Computed values

## pyrochlore Lu2O7Sn2
PBEsol results
median energy of the optical transitions: 8.535 eV

## orthorhombic Ge3Si2Sn [Pmm2], Ge_Sn^{×} center (site 1 of 2), 24-atom cell
LDA results
calculated gap between filled and empty levels: 0.000 eV

## Ba4GeBr4 [C2/m], (110) surface, 13.5 Å film
rev-vdW-DF2 results
electron affinity: 2.6 eV

## orthorhombic GaIr3Zn2 [Cmmm]
SevenNet-0 (machine-learned potential) results
remark: without LO-TO splitting
top optical phonon: 241 cm-1

## Np2Pt2In [P4/mbm], (100) surface, 7.6 Å film
r²SCAN results
work function: 3.2 eV

## Mn4CuO8 [C2/m], (100) surface, 3.8 Å film
r²SCAN results
remark: doubtful: it includes the strain energy of another functional's geometry
surface energy: 1.2 J/m2

## FeCN2 [P63/mmc], (11-20) surface, 7.6 Å film
PBEsol results
remark: not the ground state
surface energy: 0.5 J/m2

## orthorhombic CdMgO2 [Pmmn]
PBEsol results
remark: doubtful
hole mass (harmonic mean over directions): 1.310 m_e

## orthorhombic Cd4Se2Te3Zn [Imm2], (0 1 0) facet, 8.8 Å film
r²SCAN results
electron affinity: 3.9 eV

## Sc3BiTe2 [I4/mmm], (110) surface, 8.8 Å film
PBEsol results
work function: 3.4 eV

## In3GaAl4Sb3As5 [Pm]
PBEsol results
energy of formation: -0.2 eV/atom

## trigonal GeHInSr [P3m1]
PBEsol results
shear modulus (Hill average): 33.40 GPa
Young's modulus (Hill average): 80.64 GPa
elastic constant C11: 118.5 GPa
elastic constant C12: 35.35 GPa
elastic constant C13: 21.88 GPa
elastic constant C33: 53.45 GPa

## trigonal BrCuINa [P3m1], (11-20) facet, 8.7 Å film
r²SCAN results
surface energy: 0.1 J/m2

## Ca2Au2Cu [Immm], (100) surface, 4.2 Å film
AM05 results
surface energy: 1.2 J/m2

## orthorhombic Au2GaSrZn [F222]
r²SCAN results
lattice constant a: 6.171 Å
lattice constant b: 6.211 Å
lattice constant c: 11.26 Å
density: 9.491 g/cm³
mean distance to the nearest neighbour: 2.762 Å
mean distance from Ga to its 4 nearest neighbours: 2.606 Å

## trigonal Ni2Si6Ti [P-3m1], (10-10) facet, 12.8 Å film
PBEsol results
density of states within about 0.2 eV of the Fermi level: 0.377 states/eV per atom

## tetragonal Co2Ni [I4_1/amd], (0 0 1) facet, 20.7 Å film
PBEsol results
net moment: 1.3 μB/atom

## tetragonal Mn2NbZr [P4/mmm], (1 1 0) facet, 8.7 Å film
optPBE-vdW results
remark: doubtful: it includes the strain energy of another functional's geometry
surface energy: 2.3 J/m2

## monoclinic AlIn2 [C2/c]
r²SCAN results
energy of formation: 0.1 eV/atom

## RbGdTe4 [P4/nbm], (100) surface, 13.5 Å film
HSEsol results
net moment: 1.2 μB/atom

## SrCaSiO4 [P21/m]
optB88-vdW results
calculated widest gap near the Fermi level: 4.713 eV
calculated gap between filled and empty levels: 4.713 eV

## monoclinic Ge4Si5Sn [C2], Sb_Sn center, 25% Sb
r²SCAN results
mean distance from the doped site to its 4 nearest neighbours: 2.634 Å
change in volume per atom: -0.142 %

## orthorhombic Ag2S2SeTe [Cmc2_1], (0 1 0) facet, 12.6 Å film
PBEsol results
calculated band gap: 0.9 eV

## orthorhombic HfSb2VZr5 [Amm2]
r²SCAN results
volume: 22 Å³/atom